{"compound": "the reaction MoO(NH)(OH)Cl* → MoO(OH)Cl* + NH* on Mo/N-terminated β-Mo2N(001)", "method": "rev-vdW-DF2", "Mo-N distance in the transition state (breaking bond) [Å]": 2.74, "magnitude of the transition state's imaginary frequency (rigid slab) [cm-1]": 176, "net Bader charge on the adsorbate in the transition state [e]": -1.70, "zero-point correction to the forward barrier [eV]": -0.02}